Simulation summary

PBEsol ΔSCF on r2SCAN+rVV10 geometries predicts that a Cl atom (bonded to Hf; one of 2 alike) of intact adsorbed HfCl4 on hydroxylated m-HfO2(-111) surface with terminal OH, bridging OH and H2O coverages of 2.3, 2.3 and 2.3 nm⁻² (surface coverage 0.76 nm⁻²) (remark: its lab check passed, but had no case like this; a bond of the surface opens) has an EB(Cl 2p3/2) (adsorbate-free surface E_vac = 0, calibrated to one experimental line) of 203.23 eV.